First-principles data

PBEsol run on (001) F6NaRh surface [Fm-3m], film thickness 4.2 Å finished: D(E) averaged from about 0.2 eV below to about 0.2 eV above EF = 0.919 states/eV per atom, degree of spin polarisation around EF = -99.97 %, largest local magnetic moment (spin contribution) = 1.021 Bohr magnetons
HSE06 run on CoLaSr [Cmcm] finished: D(E) averaged from about 0.2 eV below to about 0.2 eV above EF = 0.501 states/eV per atom